DFT results

| Compound | Case | Theory | Remark | Molecular adsorption energy (negative if bound) [eV] |
|---|---|---|---|---|
| a-Al2O3 slab with 7.2 surface OH per nm² | bis(acetylacetonato)dioxomolybdenum adsorbed on a full inhibitor layer of aniline (bound by aniline + OH* → C6H6N* + H2O; 4.5 per nm²), less one molecule per cell,, 1.11 nm² supercell | r2SCAN+rVV10 | not checked against measurements; crowded by its periodic images; one patch of a glass that a learned potential made; the slab has a lower form | -0.86 |
| Cu(111) (clean surface) | triethylaluminium adsorbed on a full inhibitor layer of butanethiol (bound by BuSH → C4H9S* + ½ H2; 6.1 per nm²), 1.48 nm² supercell | optB88-vdW//r2SCAN+rVV10 | not checked against measurements | -0.68 |
| amorphous WO3 with 4.1 OH per nm² (a model of tungsten's native oxide), carrying the product of Ru(PhEt)(Et-chd) → Ru(PhEt)* + Et-chd | H2 adsorbed, 1.46 nm² supercell | optB88-vdW//r2SCAN+rVV10 | not checked against measurements; its electronic state is in doubt; one patch of a glass that a learned potential made; the precursor's own reaction is doubtful | -0.14 |
| W(110) surface covered by half a monolayer of oxygen on triply coordinated sites in a (2×1) pattern | MoCl5 adsorbed, 1.13 nm² supercell | optB88-vdW//r2SCAN+rVV10 | not checked against measurements | -1.98 |